DFT results

Within DFT (PBE), SnSi3Ge4 in Amm2 is found to have a mean Si–neighbor distance (6 nearest neighbors) of 2.748 Å.
PtPdCo2Si4 in Pm was studied in DFT (PBE), where its mean Si–neighbor distance (6 nearest neighbors) equals 2.422 Å.
Ta2WPtSi3Ge in Pm was studied in DFT (PBE), where its mean Si–neighbor distance (6 nearest neighbors) equals 2.594 Å and its mean Ge–neighbor distance (6 nearest neighbors) equals 2.644 Å.
Within DFT (PBE), HfSiSn2O8 in Immm is found to have a mean Si–neighbor distance (6 nearest neighbors) of 1.865 Å.
Hf2SiGeO8 in Immm was studied in DFT (PBE), where its mean Si–neighbor distance (6 nearest neighbors) equals 1.851 Å.
Within DFT (PBE), Sn4Si3GeO16 in Imm2 is found to have a mean Si–neighbor distance (6 nearest neighbors) of 1.853 Å.
Within DFT (PBEsol), Sn2SiGeO8 in Immm is found to have a mean Si–neighbor distance (6 nearest neighbors) of 1.832 Å.
GeSiO4 in P21/c was studied in DFT (PBE), where its mean Si–neighbor distance (6 nearest neighbors) equals 1.812 Å.
Within DFT (PBE), Sn4SiGe3O16 in Imm2 is found to have a mean Si–neighbor distance (6 nearest neighbors) of 1.868 Å.
Within DFT (PBEsol), Hf2Ti4SiGeO16 in I222 is found to have a mean Si–neighbor distance (6 nearest neighbors) of 1.806 Å.
Within DFT (r2SCAN), SnSi3O8 in C2/m is found to have a mean Si–neighbor distance (6 nearest neighbors) of 1.805 Å.
PtPdCo2Si3Ge in Pm was studied in DFT (PBE), where its mean Si–neighbor distance (6 nearest neighbors) equals 2.441 Å and its mean Ge–neighbor distance (6 nearest neighbors) equals 2.453 Å.